Y2Sc2Ga2O [I4/mmm] | DFT (r2SCAN) | atomic volume 20.3 Å³ per atom